First-principles data

We ran r2SCAN+rVV10 on O vacancy near the amorphous HfO2/amorphous In2O3 interface (0.3 Å into the amorphous In2O3 from interface 2, total charge 0, reaction: the O vacancy + H2 → 2 H on its cations) (remark: one path at one site in one model; an end point may not be fully relaxed; not checked against measurements) and found that its energy of the transition state relative to the neutral site alone and H2 in the gas is 0.84 eV and its energy of the final state relative to the neutral site alone and H2 in the gas is 0.08 eV. When the asymmetric 71° grain boundary (0 0 1)/(-2 0 1) in δ-Ni2Si is calculated with PBEsol + Landauer transport (remark: the same calculation in r2SCAN missed its lab check on pure metals' clean boundaries; may not be converged), the specific resistance is 1.62 fΩ m², the mean electron reflection probability (incident from the (0 0 1) grain) is 48.1 %, the mean electron reflection probability (incident from the (-2 0 1) grain) is 53.6 % and the Landauer conductance per area is 0.3134 ×10¹⁵ S/m². When an O atom (bonded to 4 In at 2.16 to 2.41 Å) in amorphous phase of In-Ga-Zn-O with 10:1:1 cation stoichiometry (quenched sample no. 2, free of defects) is calculated with r2SCAN with semicore states (remark: such values missed their lab check; a learned potential made the glass), the quadrupole coupling C_Q of ¹⁷O is -1.44 MHz. We ran one-shot HSE06 on r2SCAN+rVV10 orbitals and geometries on a freestanding (110)-oriented film of rocksalt ZnO (Fm-3m, 10 cation layers thick) (clean slab) (remark: not checked against measurements; the k-mesh can miss a band edge) and found that its electron affinity (from the bulk band edge, mean of both faces) is 3.84 eV. When a fluorine-on-tellurium substitution (FTe) in rhombohedral GeTe is calculated with r2SCAN+rVV10, the Bader charge of the F atom (defect charge +1) is -0.77 e and the Bader charge of the F atom (defect charge -1) is -0.79 e. When the reaction O-H* + Ru(EtCp)2 → O-Ru(EtCp)* + EtCpH (Ru(EtCp)2 = bis(ethylcyclopentadienyl)ruthenium) at a full inhibitor layer of octylphosphonic acid (bound by OctPO3H2 + OH* → PC8H18O3* + H2O; 0.7 per nm²) on methylated amorphous SiO2 with 2.8 × 10¹⁴ Si-CH3/cm² and 1.4 × 10¹⁴ OH/cm² (SiOCH model) (1.45 nm² surface unit cell) is calculated with rev-vdW-DF2//r2SCAN+rVV10 (remark: not checked against measurements; one patch of a glass that a learned potential made; the slab may have a lower form), the transition-state energy (relative to the separated reactants) is 1.61 eV, the activation barrier (from the adsorbed state) is 2.43 eV, the shift of the transition-state energy by the inhibitor (inhibited less uninhibited surface, each at its best site) is 0.41 eV, the reaction energy (from the separated reactants to the adsorbed products) is 0.90 eV and the reaction energy (from the separated reactants to the separated products) is 2.33 eV. We ran r2SCAN ΔSCF on a random atom in amorphous phase of In-Ga-Zn-O with 2:1:2 cation stoichiometry (no defects introduced) (remark: not checked against measurements; a learned potential made the glass) and found that its core-level Ga 2p binding-energy shift (relative to its element's mean in the defect-free film, mean over 8 sites) is -0.05 eV, its core-level Ga 2p binding-energy shift (relative to its element's mean in the defect-free film, lowest of 8 sites) is -0.27 eV, its core-level Ga 2p binding-energy shift (relative to its element's mean in the defect-free film, highest of 8 sites) is 0.28 eV, its scatter (1σ) of the core-level Ga 2p binding-energy shift (over 8 sites) is 0.18 eV, its core-level In 3d binding-energy shift (relative to its element's mean in the defect-free film, mean over 8 sites) is -0.05 eV and its core-level In 3d binding-energy shift (relative to its element's mean in the defect-free film, lowest of 8 sites) is -0.40 eV. We ran r2SCAN+rVV10 on benzene adsorbed on bare cubic TaN(100), distorted (non-dissociative adsorption, θ = 0.65 nm⁻²) (remark: the thin slab distorts; the surface is metastable, as it has a lower form) and found that its shortest bond from adsorbate C to surface Ta is 2.29 Å, its largest change in C-C bond length on adsorption is 0.100 Å and its largest change in C-H bond length on adsorption is 0.012 Å. We ran LAK on r2SCAN geometries on an O atom (bonded to 1 In and 3 Zn; 3.02 Å from the defect) at an O vacancy holding one H (charge +1; as H on metal; the missing O was bonded to 2 In and 2 Zn; nearest metals In at 2.1 Å, Zn at 2.2 Å, In at 2.5 Å, Zn at 2.7 Å and Zn at 2.7 Å) in amorphous oxide of In and Zn in the atomic ratio 1:3 (remark: such values missed their lab check; a learned potential made the glass) and found that its quadrupole coupling C_Q of ¹⁷O is 1.05 MHz. When interstitial O in amorphous In-Zn oxide (In:Zn = 1:1) (at a site where it rests at charge 0 as a peroxide ion, with O bonded to Zn at 1.94 Å, In at 2.22 Å, Zn at 2.38 Å, and O bonded to Zn at 1.95 Å, In at 2.28 Å, Zn at 2.47 Å) is calculated with HSE06 (relaxed in HSE06) (remark: a learned potential made the glass; not checked against measurements, and a related check on crystals missed; the RPA puts such levels lower in energy; one site in one model), the transition level below conduction band (0/-2) is 0.55 eV. When monoclinic (P21/c) HfO2 (clamped to the polar phase's (101) plane at +3% biaxial strain, in its own lowest orientation) is calculated with GGA-PBEsol (remark: not checked against measurements), the mean static permittivity (at fixed strain) is 18.3, the static permittivity normal to the film (at fixed strain, with its long axis at about 45° to the film's normal, its twofold axis in the film's plane and the normal within its obtuse angle) is 19.8, the mean optical permittivity is 5.08, the lowest principal static permittivity (at fixed strain) is 15.1, the middle principal static permittivity (at fixed strain) is 18.8 and the highest principal static permittivity (at fixed strain) is 21.0. When an In atom (bonded to 6 O; to 5 O without the defect; 2.55 Å from the defect) at interstitial H (charge -1; as a hydroxyl; nearest metals Ga at 2.5 Å, In at 2.6 Å, Ga at 2.6 Å, In at 2.8 Å and Ga at 2.9 Å) in amorphous oxide of In and Ga in the atomic ratio 1:2 is calculated with r²SCAN (remark: not checked against measurements; a learned potential made the glass; metals trap two of the electrons, and in HSE06 such forms are almost never as stable as charge +1; includes a lasting rearrangement of the glass; without the cell's charged background, about 0.2 eV higher per unit of positive charge; with the core hole its sign may differ), the initial-state In 1s binding-energy shift (relative to its element's mean in the defect-free film) is -0.45 eV and the initial-state In 1s binding-energy shift (relative to the same atom without the defect) is -0.32 eV. We ran r2SCAN+rVV10 on an S atom (bonded to H and C, and to Ti of the surface) of intact adsorbed MeSH on bare TiN(100) (coverage 0.86 per nm²) and found that its bond length S-H is 1.35 Å, its bond length S-C is 1.81 Å, its bond length S-Ti (to the surface) is 2.66 Å and its height above the adsorbate-free surface's top heavy atom is 2.6 Å. When an O vacancy with added H near the interface of amorphous HfO2 on amorphous InGaZn4O7 (0.6 Å into the amorphous InGaZn4O7 from interface 1) is calculated with HSE (remark: one site in one model; not checked against measurements), the binding energy (positive if bound) relative to a free H atom (charge +1 before and after) is 3.34 eV. We ran r2SCAN+rVV10 on one Ti atom on free-standing pristine monolayer 1T-HfS2 (where it lands, in a periodic sheet of 48 atoms) and found that its highest filled level relative to the vacuum (on the atom's side) is -4.75 eV and its lowest empty level relative to the vacuum (on the atom's side) is -4.60 eV. When a Cl atom (bonded to P; one of 2 alike) of intact adsorbed PCl3 on bare RuAl(110) surface (adsorbate coverage of 1.00 per nm²) is calculated with RPBE ΔSCF on r2SCAN+rVV10 geometries (remark: its lab check passed, but had no case like this; at best metastable, as a reacted form is lower), the core-level Cl 2p3/2 binding energy (from the Fermi level, calibrated to one measured line) is 198.89 eV. When P on Si's site next to Ti on Si's site in β-Si3N4 (space group P63/m) (charge 0, C1 symmetry) is calculated with PBEsol at r2SCAN's lattice, the bond length P-N (the shortest at the defect) is 1.591 Å. When a tungsten-on-tantalum substitution (WTa) in B-Ta2O5 (space group C2/c) (Δμi = 0 for all elements, relative to the elemental phases) is calculated with HSE (remark: a hybrid suits this metal reservoir poorly; not checked against measurements), the formation energy with Fermi level at valence band top (charge -3) is 16.91 eV. We ran B2GP-PLYP-D3(BJ)//ωB97X-D3(BJ) on the gas-phase dissociative ionization e⁻ + SiHMe → SiMe + H⁺ + 2 e⁻ (remark: not checked against measurements) and found that its thermochemical threshold energy at 0 K is 16.70 eV. When Te-substituted ZrO2 with the tetragonal P42/nmc structure and an Te cation fraction of 6.25% (zero pressure, one Zr30Te2O64 SQS) is calculated with HSE (remark: not checked against measurements; the tetragonal cell is distorted, and is tetragonal only on average), the calculated band gap (counting any defect levels) is 4.67 eV. When the gas-phase DI channel e⁻ + RuBr4 → 2e⁻ + RuBr3⁺ + Br is calculated with CCSD(T)//ωB97X-D3(BJ) (remark: not checked against measurements; a ground state's spin is unsure), the thermochemical threshold energy at 0 K is 11.13 eV. When an O atom (bonded to 4 In; 2.46 Å from the defect) at an O vacancy holding one H (charge -1; as H on metal; the missing O was bonded to 3 In and 1 Zn; nearest metals Zn at 1.8 Å, In at 1.8 Å, In at 2.2 Å, Zn at 2.9 Å and In at 3.2 Å) in amorphous oxide of In and Zn in the atomic ratio 2:1 is calculated with r²SCAN (remark: not checked against measurements; a learned potential made the glass; it may ionize in a larger cell; metals trap two of the electrons, and in HSE06 such forms are almost never as stable as charge +1; without the cell's charged background, about 0.2 eV higher per unit of positive charge; with the core hole its sign may differ), the initial-state O 1s binding-energy shift (relative to its element's mean in the defect-free film) is 0.04 eV and the initial-state O 1s binding-energy shift (relative to the same atom without the defect) is -0.11 eV. We ran PBEsol on HSE06 geometries on a silicon monovacancy (VSi) in 3C-SiC (space group F-43m) (3C polytype, charge -1, spin 3/2, about Td symmetry, nucleus: Si with 4 C at 1.88 to 1.89 Å, 4.73 Å from the atom with the most spin, mean of 12 alike) (remark: the isotropic part lacks core polarization) and found that its isotropic ²⁹Si hyperfine coupling a is 0.56 MHz and its axial ²⁹Si hyperfine coupling b (A∥ = a + 2b) is -0.05 MHz. We ran r2SCAN ΔSCF on r2SCAN+rVV10 geometries on a C atom (in C2H4O; bonded to 3 H and C) of reacted MeCHO (inserted into a surface Si-Si bond) on (2×1)-reconstructed Si(100) surface with each dimer atom capped by one Cl (adsorbate coverage of 0.85 per nm²) (remark: other products may be lower) and found that its core-level C 1s binding energy (from the vacuum level of the adsorbate-free surface, calibrated to one measured line) is 289.90 eV.